First-principles data

Fe₂Ni₂Cu (C2/m)
functional: r2SCAN meta-GGA
Fe 3d PDOS per atom integrated over occupied states: 6.7
occupied Fe 3d band center relative to the Fermi level: -3.11 eV
Ni 3d PDOS per atom integrated over occupied states: 8.8
occupied Ni 3d band center relative to the Fermi level: -2.29 eV
Cu 3d PDOS per atom integrated over occupied states: 9.7
occupied Cu 3d band center relative to the Fermi level: -3.34 eV

Mn₂Pd₅Pt₅ (C2/m)
functional: r2SCAN meta-GGA
Mn 3d PDOS per atom integrated over occupied states: 5.4
occupied Mn 3d band center relative to the Fermi level: -2.88 eV
Pd 4d PDOS per atom integrated over occupied states: 9.3
occupied Pd 4d band center relative to the Fermi level: -2.83 eV
Pt 5d PDOS per atom integrated over occupied states: 9.0
occupied Pt 5d band center relative to the Fermi level: -3.16 eV

CsSrGaF₆ (P312)
functional: r2SCAN meta-GGA
Cs 5p PDOS per atom integrated over occupied states: 6.0
centre of gravity of the occupied Cs 5p states with respect to the top of the valence band: -4.06 eV
Ga 4s PDOS per atom integrated over occupied states: 0.4
centre of gravity of the occupied Ga 4s states with respect to the top of the valence band: -4.27 eV
Ga 4p PDOS per atom integrated over occupied states: 0.5
centre of gravity of the occupied Ga 4p states with respect to the top of the valence band: -2.37 eV

Na₂PtSe₂ (Cmc2₁)
functional: r2SCAN meta-GGA
Pt 5d PDOS per atom integrated over occupied states: 8.8
centre of gravity of the occupied Pt 5d states with respect to the top of the valence band: -2.67 eV
Se 4p PDOS per atom integrated over occupied states: 4.8
centre of gravity of the occupied Se 4p states with respect to the top of the valence band: -2.85 eV

LaEu2PdPt2Pb3 (Amm2)
functional: r2SCAN meta-GGA
Pb 6s PDOS per atom integrated over occupied states: 1.5
occupied Pb 6s band center relative to the Fermi level: -8.85 eV
Pb 6p PDOS per atom integrated over occupied states: 2.6
occupied Pb 6p band center relative to the Fermi level: -2.51 eV

gadolinium(III) chloride (Cmcm)
functional: r2SCAN+rVV10
Gd 5d PDOS per atom integrated over occupied states: 1.6
Gd 4f PDOS per atom integrated over occupied states: 7.1
centre of gravity of the occupied Gd 4f states with respect to the top of the valence band: -3.68 eV
Cl 3p PDOS per atom integrated over occupied states: 5.4
centre of gravity of the occupied Cl 3p states with respect to the top of the valence band: -1.81 eV

Ir₅Zn₂SiB₂ (P4/mbm)
functional: r2SCAN meta-GGA
B 2p PDOS per atom integrated over occupied states: 2.6
occupied B 2p band center relative to the Fermi level: -5.94 eV

Tl₂ZrBr₅F (I4mm)
functional: r2SCAN+rVV10
Tl 6s PDOS per atom integrated over occupied states: 2.0
centre of gravity of the occupied Tl 6s states with respect to the top of the valence band: -3.66 eV
Tl 6p PDOS per atom integrated over occupied states: 0.5
centre of gravity of the occupied Tl 6p states with respect to the top of the valence band: -2.17 eV
Zr 4d PDOS per atom integrated over occupied states: 2.0
centre of gravity of the occupied Zr 4d states with respect to the top of the valence band: -3.04 eV

KV2SbO8 (Pnma)
functional: r2SCAN meta-GGA
Sb 5p PDOS per atom integrated over occupied states: 1.0
centre of gravity of the occupied Sb 5p states with respect to the top of the valence band: -4.82 eV
O 2p PDOS per atom integrated over occupied states: 4.9
centre of gravity of the occupied O 2p states with respect to the top of the valence band: -1.95 eV

YZr₇ (Fm3̄m)
functional: r2SCAN meta-GGA
Y 4d PDOS per atom integrated over occupied states: 2.3
occupied Y 4d band center relative to the Fermi level: -1.49 eV
Zr 4d PDOS per atom integrated over occupied states: 3.1
occupied Zr 4d band center relative to the Fermi level: -1.31 eV

LaAg₄Zn₂ (I4/mmm)
functional: r2SCAN meta-GGA
La 5d PDOS per atom integrated over occupied states: 2.6
occupied La 5d band center relative to the Fermi level: -2.49 eV
La 4f PDOS per atom integrated over occupied states: 0.2
occupied La 4f band center relative to the Fermi level: -2.40 eV
Ag 4d PDOS per atom integrated over occupied states: 9.8
occupied Ag 4d band center relative to the Fermi level: -5.22 eV

LaMgGa₂ (Pnma)
functional: r2SCAN meta-GGA
Ga 4p PDOS per atom integrated over occupied states: 2.5
occupied Ga 4p band center relative to the Fermi level: -2.04 eV

Ni₆Sn₂P (P6̄2m)
functional: r2SCAN meta-GGA
P 3p PDOS per atom integrated over occupied states: 3.7
occupied P 3p band center relative to the Fermi level: -6.48 eV

Sc3TaAl8 (R3m)
functional: r2SCAN meta-GGA
Sc 3d PDOS per atom integrated over occupied states: 1.9
occupied Sc 3d band center relative to the Fermi level: -1.61 eV
Ta 5d PDOS per atom integrated over occupied states: 4.1
occupied Ta 5d band center relative to the Fermi level: -1.78 eV
Al 3p PDOS per atom integrated over occupied states: 2.4
occupied Al 3p band center relative to the Fermi level: -3.77 eV

C₉H₁₂BrNO₃S (P1̄)
functional: r2SCAN+rVV10
C 2p PDOS per atom integrated over occupied states: 2.8
centre of gravity of the occupied C 2p states with respect to the top of the valence band: -4.71 eV
H 1s PDOS per atom integrated over occupied states: 0.7
centre of gravity of the occupied H 1s states with respect to the top of the valence band: -5.34 eV
O 2p PDOS per atom integrated over occupied states: 4.7
centre of gravity of the occupied O 2p states with respect to the top of the valence band: -3.14 eV

CrTi₃(PO₄)₆ (R3)
functional: r2SCAN meta-GGA
O 2p PDOS per atom integrated over occupied states: 4.9
centre of gravity of the occupied O 2p states with respect to the top of the valence band: -2.94 eV

SrAg₂ (P6/mmm)
functional: r2SCAN meta-GGA
Ag 4d PDOS per atom integrated over occupied states: 9.9
occupied Ag 4d band center relative to the Fermi level: -4.96 eV

TlInBr₃ (P2₁/c)
functional: r2SCAN+rVV10
Br 4p PDOS per atom integrated over occupied states: 5.3
centre of gravity of the occupied Br 4p states with respect to the top of the valence band: -1.88 eV

Ba3Ru(CN)3 (P63/m)
functional: r2SCAN meta-GGA
N 2p PDOS per atom integrated over occupied states: 3.9
occupied N 2p band center relative to the Fermi level: -5.01 eV

MnZr₂S₄ (C2/m)
functional: r2SCAN meta-GGA
Mn 3d PDOS per atom integrated over occupied states: 5.4
occupied Mn 3d band center relative to the Fermi level: -3.62 eV
Zr 4d PDOS per atom integrated over occupied states: 2.9
S 3p PDOS per atom integrated over occupied states: 4.7
occupied S 3p band center relative to the Fermi level: -4.52 eV

Tl₄CrBr₆ (P4/mnc)
functional: r2SCAN+U+rVV10
Tl 6s PDOS per atom integrated over occupied states: 1.9
centre of gravity of the occupied Tl 6s states with respect to the top of the valence band: -4.47 eV
Tl 6p PDOS per atom integrated over occupied states: 0.9
Cr 3d PDOS per atom integrated over occupied states: 4.6
centre of gravity of the occupied Cr 3d states with respect to the top of the valence band: -1.88 eV
Br 4p PDOS per atom integrated over occupied states: 5.4

V₅Se₂S₆ (C2/m)
functional: r2SCAN meta-GGA
V 3d PDOS per atom integrated over occupied states: 3.7
centre of gravity of the occupied V 3d states with respect to the top of the valence band: -2.30 eV
Se 4p PDOS per atom integrated over occupied states: 4.6
centre of gravity of the occupied Se 4p states with respect to the top of the valence band: -3.00 eV
S 3p PDOS per atom integrated over occupied states: 4.6
centre of gravity of the occupied S 3p states with respect to the top of the valence band: -3.68 eV

Ti2Fe2RhPtGa2 (P-4m2)
functional: r2SCAN meta-GGA
Ti 3d PDOS per atom integrated over occupied states: 2.8
occupied Ti 3d band center relative to the Fermi level: -2.41 eV
Fe 3d PDOS per atom integrated over occupied states: 6.9
occupied Fe 3d band center relative to the Fermi level: -1.70 eV
Rh 4d PDOS per atom integrated over occupied states: 8.3
occupied Rh 4d band center relative to the Fermi level: -3.36 eV

TbAuGe (P6₃mc)
functional: r2SCAN meta-GGA
Ge 4p PDOS per atom integrated over occupied states: 3.2
occupied Ge 4p band center relative to the Fermi level: -3.60 eV